Simulation summary

r2SCAN meta-GGA gives RhY2Si2 [C2/m] (remark: metallic, and in good metals electrons carry most of the heat) a bulk-to-shear modulus ratio of 1.53, a longitudinal acoustic velocity of 6.01 km s⁻¹, a transverse speed of sound of 3.55 km s⁻¹, an average sound speed v_avg of 3.93 km s⁻¹, a Debye temperature θ_D of 434 K and a minimum lattice thermal conductivity of 1.0 W/m-K.
r2SCAN meta-GGA predicts that AlNi4Zr2Si3 [P-4m2] has a shear modulus of 75.1 GPa, a modulus of elasticity of 198 GPa, a Poisson ratio of 0.32, a ρ_calc of 6.37 g/cm^3, a K of 179 GPa and a universal anisotropic index of 0.84.
r2SCAN meta-GGA gives Cu2NdGe2 [I4/mmm] a spectral reflectance R(λ) at 450 nm of 50 %, a spectral reflectance R(λ) at 550 nm of 47 %, a spectral reflectance R(λ) at 633 nm of 52 % and a spectral reflectance R(λ) at 650 nm of 53 %.
r2SCAN+rVV10 gives Sr3SeS2 [P-3m1] a bulk-to-shear modulus ratio of 1.51, a longitudinal acoustic velocity of 4.95 km s⁻¹, a transverse speed of sound of 2.93 km s⁻¹, an average sound speed v_avg of 3.25 km s⁻¹, a Debye temperature θ_D of 318 K and a minimum lattice thermal conductivity of 0.65 W/m-K.
r2SCAN meta-GGA gives RbHB2P2O9 [P2_1/c] a cell volume per atom of 12.1 Å³ per atom.
r2SCAN meta-GGA gives NaTmS2O8 [P2_1/m] a shortest S–O distance of 1.45 Å, a shortest Tm–O distance of 2.22 Å and a shortest Na–O distance of 2.26 Å.
r2SCAN+rVV10 predicts that NpTeCl [Pmmn] has a maximum local spin magnetic moment μ_spin within a sphere of 3.68 μB.
r2SCAN meta-GGA gives Pd [R-3m] a spectral reflectance R(λ) at 450 nm of 67 %, a spectral reflectance R(λ) at 550 nm of 68 %, a spectral reflectance R(λ) at 633 nm of 70 % and a spectral reflectance R(λ) at 650 nm of 71 %.
r2SCAN meta-GGA predicts that In2Zn3Ba2 [C2/m] has an abs(C_Q) for In of 124 MHz and a highest zero-field quadrupole resonance frequency of the In nuclei of 20.2 MHz.
r2SCAN+rVV10 predicts that C4O2SCl4 [C2/c] has an electron DOS effective mass of 4.7 m0, a 300 K effective density of conduction-band states N_C of 2.6e+20 per cm³, a gap to the next-higher conduction band of 0.00 eV, an effective hole mass of 5.6 m0, a density of states effective mass of holes of 6.4 m0 and an effective DOS N_v (T = 300 K) of 4e+20 per cm³.
r2SCAN meta-GGA gives TbNi2Ge2 [I4/mmm] an imaginary part of the interband dielectric function at 3 eV of 9.5 and an imaginary part of the interband dielectric function at 5 eV of 9.9.
r2SCAN meta-GGA gives Ga9Pd2Sr3 [Immm] a CIELAB lightness L* of 81, a CIELAB a* of 2, a CIELAB b* of 2 and a C* value in CIELAB color space of 3.